crystal  functional  remark  result
Hf0.68Ge0.25Al0.07O1.965 glass  r2SCAN with HSE06's shift  a learned potential made the glass  theoretical Tauc gap 5.40 eV; refractive index at 633 nm 1.975
Zn0.6Sn0.23Si0.12Hf0.05O1.4 glass  r2SCAN with HSE06's shift  a learned potential made the glass  refractive index at 633 nm 1.935